Q: What does r2SCAN+rVV10 give for the reaction Si-N + HF → Si-F + H-N of one molecule with one Si-N bond in hydrogenated amorphous silicon nitride (SiN:H) with 20% H (modelled as Si44N62H26) (at one 1.86 Å bond picked for a low product, with the attacked Si bonded to 4 N, and the leaving N to 3 Si at angles of 120° and 128° to the bond) (remark: not checked against measurements; the glass is a bond-switching model)?
A: The energy of the molecule beside the bond before it reacts (relative to the free gas and the empty glass) is 0.04 eV.

Task: estimate the r2SCAN+rVV10 result for the reaction Si-H + NH3 → Si-NH2 + H2 of one molecule with one Si-H bond in hydrogenated amorphous silicon carbonitride (SiCN:H) with 39% H (modelled as Si36N22C28H54) (at one 1.5 Å bond picked for a low transition state, with the attacked Si bonded to 2 H, 1 N and 1 C, and the leaving H to 1 Si) (remark: not checked against measurements; the glass is a bond-switching model).
Answer: energy of the molecule beside the bond before it reacts (relative to the free gas and the empty glass) -0.40 eV

Task: estimate the rev-vdW-DF2 on r2SCAN+rVV10 geometries result for the reaction Si-C + H2 → Si-H + H-C of one molecule with one Si-C bond in hydrogenated amorphous silicon carbide (SiC:H) with 42% H (modelled as Si40C44H60) (at one 1.89 Å bond picked as typical, with the attacked Si bonded to 4 C, and the leaving C to 2 H and 2 Si at angles of 105°, 107° and 115° to the bond) (remark: not checked against measurements; the glass is a bond-switching model).
Answer: energy of the molecule beside the bond before it reacts (relative to the free gas and the empty glass) -0.03 eV

Task: estimate the PBE0-D3(BJ) on r2SCAN+rVV10 geometries result for the reaction Si-N + HF → Si-F + H-N of one molecule with one Si-N bond in a-SiOCN containing 11 at.% H (Si40O40N18C10H14 cell) (for a single 1.73 Å bond selected for its low transition-state energy, attacked Si coordinated by 3 O and 1 N, leaving N by 1 H and 2 Si at 116° and 116° to that bond) (remark: not checked against measurements; the glass is a bond-switching model).
Answer: energy of the molecule beside the bond before it reacts (relative to the free gas and the empty glass) -0.78 eV

Q: What does PBE0-D3(BJ) on r2SCAN+rVV10 geometries give for the reaction P-O + H2 → P-H + H-O of one molecule with one P-O bond in B/P co-doped amorphous silica (3 B and 2 P per 14 Si, Si28B6P4O75 supercell) (one representative bond, r = 1.56 Å, attacked atom P (neighbors O ×4), leaving atom O (neighbors P ×1, Si ×1, bond angle 147°)) (remark: not checked against measurements; the glass is a bond-switching model)?
A: The energy of the molecule beside the bond before it reacts (relative to the free gas and the empty glass) is -0.14 eV.

Q: What does rev-vdW-DF2 on r2SCAN+rVV10 geometries give for the reaction Ta-O + HF → Ta-F + H-O of one molecule with one Ta-O bond in a-Ta2O5 (for one 2.01 Å Ta–O bond chosen for its low-energy transition state, attacked Ta coordinated by 5 O, leaving O by 3 Ta, Ta–O–Ta angles 100° and 141° to that bond) (remark: not checked against measurements; a learned potential made the glass; the search is unsure in glasses with a metal)?
A: The energy of the molecule beside the bond before it reacts (relative to the free gas and the empty glass) is -0.53 eV.

Task: estimate the PBE0-D3(BJ) on r2SCAN+rVV10 geometries result for the reaction Si-OH + NH3 → Si-NH2 + H2O of one molecule with one Si-OH bond in amorphous SiO2 network averaging 1/6 OH group per Si atom (model stoichiometry Si36O75H6) (at one 1.61 Å bond selected for a low transition-state energy, attacked Si coordinated by 4 O, leaving O by 1 H and 1 Si, Si–O–H angle 125°) (remark: not checked against measurements; the glass is a bond-switching model; other bonds change too).
Answer: energy of the molecule beside the bond before it reacts (relative to the free gas and the empty glass) -0.29 eV

Task: estimate the PBE0-D3(BJ) on r2SCAN+rVV10 geometries result for the reaction Si-O + HCl → Si-Cl + H-O of one molecule with one Si-O bond in organosilicate glass (SiCOH) with one methyl group to each Si (modelled as Si22C22O33H66) (at one 1.61 Å bond picked as typical, with the attacked Si bonded to 3 O and 1 C, and the leaving O to 2 Si at an angle of 149° to the bond) (remark: not checked against measurements; the glass is a bond-switching model).
Answer: energy of the molecule beside the bond before it reacts (relative to the free gas and the empty glass) -0.48 eV

Task: estimate the r2SCAN on r2SCAN+rVV10 geometries result for the reaction Si-O + NH3 → Si-NH2 + H-O of one molecule with one Si-O bond in organosilicate glass (SiCOH) with one methyl group to three Si (modelled as Si30C10O55H30) (at one 1.6 Å bond picked as typical, with the attacked Si bonded to 4 O, and the leaving O to 2 Si at an angle of 153° to the bond) (remark: not checked against measurements; the glass is a bond-switching model).
Answer: energy of the molecule beside the bond before it reacts (relative to the free gas and the empty glass) 1.45 eV

Q: What does r2SCAN on r2SCAN+rVV10 geometries give for the reaction Si-O + H2 → Si-H + H-O of one molecule with one Si-O bond in methyl-terminated OSG (SiCOH) with Me/Si ≈ 0.67 (Si27C18O45H54 cell) (attack on Si bonded to 3 O and 1 C, cleaving one typical 1.64 Å bond to O that bridges 2 Si at 134°) (remark: not checked against measurements; the glass is a bond-switching model)?
A: The energy of the molecule beside the bond before it reacts (relative to the free gas and the empty glass) is -0.01 eV.

Task: estimate the PBE0-D3(BJ) on r2SCAN+rVV10 geometries result for the reaction Zn-O + H2O → Zn-OH + H-O of one molecule with one Zn-O bond in a-Zn2SiO4 (at one 2.09 Å bond picked for a low product, with the attacked Zn bonded to 4 O, and the leaving O to 1 Si and 2 Zn at angles of 97° and 137° to the bond) (remark: not checked against measurements; a learned potential made the glass; the search is unsure in glasses with a metal).
Answer: energy of the molecule beside the bond before it reacts (relative to the free gas and the empty glass) -0.99 eV

Task: estimate the r2SCAN on r2SCAN+rVV10 geometries result for the reaction Si-O + H2 → Si-H + H-O of one molecule with one Si-O bond in Si32P4O74 supercell representing PSG with Si/P = 8 (single 1.63 Å bond picked for low TS energy, attacked Si 4-fold coordinated by O, leaving O 2-fold coordinated by Si, bond angle at that O 132°) (remark: not checked against measurements; the glass is a bond-switching model).
Answer: energy of the molecule beside the bond before it reacts (relative to the free gas and the empty glass) -0.05 eV

Task: estimate the rev-vdW-DF2 on r2SCAN+rVV10 geometries result for the reaction Si-C + H2O → Si-OH + H-C of one molecule with one Si-C bond in a-SiBCN containing 8 at.% H (Si28B24N54C8H10 cell) (at a typical Si–C linkage of 1.81 Å, target Si bonded to 2 N and 2 C, leaving C to 2 B and 2 Si, with Si–C–X angles of 81°, 104° and 132°) (remark: not checked against measurements; the glass is a bond-switching model; this glass's gap and easiest reactions may be those of defects).
Answer: energy of the molecule beside the bond before it reacts (relative to the free gas and the empty glass) -0.71 eV

Task: estimate the PBE0-D3(BJ) on r2SCAN+rVV10 geometries result for the reaction C=C + HF → C(F)-CH of one molecule with one C=C bond in hydrogenated amorphous carbon (a-C:H) with 36% H (modelled as C96H54) (at one 1.32 Å bond picked as typical, with the attacked C bonded to 3 C, and the double bond's other C to 3 C at angles of 116° and 126° to the bond) (remark: not checked against measurements; the glass is a bond-switching model).
Answer: energy of the molecule beside the bond before it reacts (relative to the free gas and the empty glass) -0.46 eV

Q: What does PBE0-D3(BJ) on r2SCAN+rVV10 geometries give for the reaction Al-O + H2 → Al-H + H-O of one molecule with one Al-O bond in a-Al2O3 (for one representative 1.83 Å Al–O bond, attacked Al coordinated by 5 O, leaving O by 3 Al, at 98° and 107° to the breaking bond) (remark: not checked against measurements; a learned potential made the glass; the search is unsure in glasses with a metal)?
A: The energy of the molecule beside the bond before it reacts (relative to the free gas and the empty glass) is 1.04 eV.

Task: estimate the r2SCAN+rVV10 result for the reaction Si-F + H2O → Si-OH + HF of one molecule with one Si-F bond in fluorine-doped silicate glass (SiOF) with 7 at% F (Si36F8O68 supercell) (single representative bond, r = 1.58 Å, attacked Si: r(Si-F) = 1.58 Å, r(Si-O) = 1.60/1.60/1.63 Å, leaving F: bound to 1 Si) (remark: not checked against measurements; the glass is a bond-switching model).
Answer: energy of the molecule beside the bond before it reacts (relative to the free gas and the empty glass) -0.51 eV

Q: What does r2SCAN on r2SCAN+rVV10 geometries give for the reaction Al-O + HF → Al-F + H-O of one molecule with one Al-O bond in a-Al2SiO5 (at one 1.72 Å bond selected for a low transition-state energy, attacked Al coordinated by 4 O, leaving O by 1 Si and 1 Al, Al–O–Si angle 121°) (remark: not checked against measurements; a learned potential made the glass; the search is unsure in glasses with a metal)?
A: The energy of the molecule beside the bond before it reacts (relative to the free gas and the empty glass) is -0.44 eV.

Q: What does r2SCAN+rVV10 give for the reaction Si-H + HF → Si-F + H2 of one molecule with one Si-H bond in hydrogenated amorphous silicon carbonitride (a-SiCN:H, 21 at.% H, Si46N32C26H28 cell) (for a single site chosen for its low-energy transition state, bond length 1.49 Å, the Si under attack bound to 1 H, 1 N and 2 C and the departing H to 1 Si) (remark: not checked against measurements; the glass is a bond-switching model; other bonds change too; this glass's gap and easiest reactions may be those of defects)?
A: The energy of the molecule beside the bond before it reacts (relative to the free gas and the empty glass) is -0.45 eV.

Q: What does r2SCAN on r2SCAN+rVV10 geometries give for the reaction Si-O + H2 → Si-H + H-O of one molecule with one Si-O bond in H-free amorphous silicon oxycarbide with 9 at.% C (Si42C10O64 model) (site selected for a low-energy activated complex, Si–O distance 1.7 Å, first shell of 3 O and 1 C for the attacked Si and 2 Si for the leaving O, Si–O–Si = 125°) (remark: not checked against measurements; the glass is a bond-switching model)?
A: The energy of the molecule beside the bond before it reacts (relative to the free gas and the empty glass) is -0.04 eV.

Task: estimate the r2SCAN on r2SCAN+rVV10 geometries result for the reaction S-S + HF → S-F + H-S of one molecule with one S-S bond in a-GeS2 (at one 2.05 Å bond picked as typical, with the attacked S bonded to 1 S and 1 Ge, and the leaving S to 2 S at an angle of 107° to the bond) (remark: not checked against measurements; a learned potential made the glass).
Answer: energy of the molecule beside the bond before it reacts (relative to the free gas and the empty glass) -0.23 eV

Q: What does r2SCAN+rVV10 give for the reaction Si-Si + H2O → Si-OH + H-Si of one molecule with one Si-Si bond in amorphous SiOₓ with x = 1.5 (modelled as Si44O66) (at one 2.41 Å bond picked for a low transition state, with the attacked Si bonded to 2 O and 2 Si, and the leaving Si to 4 Si at angles of 97°, 118° and 121° to the bond) (remark: not checked against measurements; the glass is a bond-switching model)?
A: The energy of the molecule beside the bond before it reacts (relative to the free gas and the empty glass) is -0.10 eV.

Q: What does r2SCAN+rVV10 give for the reaction Si-O + HF → Si-F + H-O of one molecule with one Si-O bond in amorphous SiO2 of ordinary density, built by bond switching (at one 1.63 Å bond picked as typical, with the attacked Si bonded to 4 O, and the leaving O to 2 Si at an angle of 130° to the bond) (remark: not checked against measurements; the glass is a bond-switching model)?
A: The energy of the molecule beside the bond before it reacts (relative to the free gas and the empty glass) is -0.52 eV.

Q: What does PBE0-D3(BJ) on r2SCAN+rVV10 geometries give for the reaction B-N + NH3 → B-NH2 + H-N of one molecule with one B-N bond in a-BN (sp²) (one bond selected for low TS and product energies, r = 1.51 Å, CN(attacked B) = 3 N, CN(leaving N) = 3 B, angles to the bond at the leaving atom 105° and 135°) (remark: not checked against measurements; the glass is a bond-switching model; the molecule is no longer intact at the start)?
A: The energy of the molecule beside the bond before it reacts (relative to the free gas and the empty glass) is -1.29 eV.

Q: What does r2SCAN+rVV10 give for the reaction Si-O + H2O → Si-OH + H-O of one molecule with one Si-O bond in a-Si2N2O (site selected for a low-energy activated complex, Si–O distance 1.63 Å, first shell of 3 O and 1 N for the attacked Si and 2 Si for the leaving O, Si–O–Si = 120°) (remark: not checked against measurements; a learned potential made the glass)?
A: The energy of the molecule beside the bond before it reacts (relative to the free gas and the empty glass) is -0.69 eV.